compound & space group & system & functional & remark & result \\
\hline
gas-phase conversion of WF$_6$ to W(OOH)F$_5$ via protonolysis by H$_2$O$_2$ with release of HF & - & - & r2SCAN-D4//ωB97X-D3(BJ) & the same calculation in ωB97M-V missed its lab check on activation energies & ΔH‡(298 K) relative to separated reactants on the singlet surface 57.9 kJ mol⁻¹ \\
bare Cu(111) surface relative to amorphous HfO$_2$ with 6.7 OH nm⁻² & - & initial uptake of bis(cyclopentadienyl)dimethylhafnium after the inhibitor (dimethylamino)trimethylsilane (100 Pa; a full layer wherever it stays), p$_{precursor}$ = 10 Pa & transition-state theory on r2SCAN+rVV10 (no better than guessing on published processes) & this method missed its lab check on sticking probabilities; first steps on ideal surfaces, not a film's selectivity; one patch of a glass that a learned potential made; the limits are for a further step that takes 1 s or no time; this approach missed its lab check on selectivity; uptake on Cu(111) may be too high; uptake on HfO2 is rough & lower bound on the orders of magnitude by which uptake is faster on Cu(111) than on HfO$_2$ at 150 °C 16.4; lower bound on the orders of magnitude by which uptake is faster on Cu(111) than on HfO$_2$ at 250 °C 12.1; upper limit of log10(R_Cu(111)/R_HfO$_2$) for uptake at 150 °C 21.1; upper limit of log10(R_Cu(111)/R_HfO$_2$) for uptake at 250 °C 17.2 \\
ZnTe & F-43m & O on Te's site at the coherent twin boundary on (111), a rotation twin, charge 0 & DFT (r2SCAN) & - & Bader charge of O at the site nearest the fault plane -1.25 e; distance between oxygen and its closest atom, for O on the site nearest the fault plane 1.946 Å; net atomic charge of O from Bader analysis, far from the fault -1.25 e; nearest-neighbor distance of O far from the fault 1.948 Å; ΔV$_{rel}$ at a site remote from the fault plane -27.1 Å^3 \\
BaIrIn$_2$ & Cmcm, no. 63 & r2SCAN-optimized geometry with lattice parameters a < c < b & HSE06 + Boltzmann transport with a constant mean free path & not checked against measurements & orbital contribution to the transverse MR ratio (3-axis avg., B·λ = 100 T·nm) 2.7 %; orbital contribution to the transverse MR ratio (3-axis avg., B·λ = 1000 T·nm) 61 %; three-axis-averaged longitudinal orbital magnetoresistance at Bλ = 100 T·nm 1.0 %; three-axis-averaged longitudinal orbital magnetoresistance at Bλ = 1000 T·nm 17 % \\
amorphous SiO$_2$ with 4.1 OH per 100 Å² of surface & - & reaction O-H* + RuCp2 → O-Ru(C5H5)* + CpH (RuCp2 = bis(cyclopentadienyl)ruthenium), in-plane cell area 1.45 nm² & ωB97M-V//r2SCAN+rVV10 & r2SCAN+rVV10 missed its lab check on barriers; one patch of a glass that a learned potential made; the reference surface relaxed to a lower form; the slab has a lower form & transition-state level, with the zero of energy at the separated reactants 0.81 eV \\
non-crystalline Na$_2$Si$_2$O$_5$ & - & reaction Na-O + H2O → Na-OH + H-O of one molecule with one Na-O bond, at one 2.2 Å bond picked for a low transition state and for a low product, with the attacked Na bonded to 3 O, and the leaving O to 1 Si and 2 Na at angles of 87° and 145° to the bond & r2SCAN+rVV10 & not checked against measurements; a learned potential made the glass; other bonds change too; the search is unsure in glasses with a metal & pre-reactive complex energy relative to the separated reactants (free molecule and empty glass) -1.28 eV \\
splitting of the germanium model compound Ge(GeH$_3$)$_2$(OH)-GeH$_3$ at the Ge-Ge bond by the OH⁻ anion in water & - & with 3 extra explicit water molecules and 1 M etchant, via an associative route & PBE0-D3(BJ)/SMD//B3LYP-D4 & this method missed its lab check & complexation free energy at 25 °C (reactant complex minus separated reactants) 7.8 kJ mol⁻¹; free energy of TS1 (Ge–O formation with H transfer) relative to the isolated reactants at 25 °C 36.8 kJ mol⁻¹; relative Gibbs energy of intermediate 1 (adduct, 25 °C, separated reactants = 0) 37.8 kJ mol⁻¹; ΔG(TS2, Ge–Ge cleavage) vs. separated reactants at 25 °C 68.4 kJ mol⁻¹; ΔG(IM2) relative to isolated reactants (bond cleaved, new group on central atom, T = 25 °C) 57.3 kJ mol⁻¹; ΔG(separated reactants → H-transfer TS3) at 25 °C 83.1 kJ mol⁻¹ \\
dissociative (e,2e) reaction of gas-phase HfClBr$_2$ leading to neutral HfBr$_2$ and the Cl⁺ ion & - & - & B2GP-PLYP-D3(BJ)//ωB97X-D3(BJ) & not checked against measurements & minimum energy thermochemically required for the reaction at 0 K 18.09 eV \\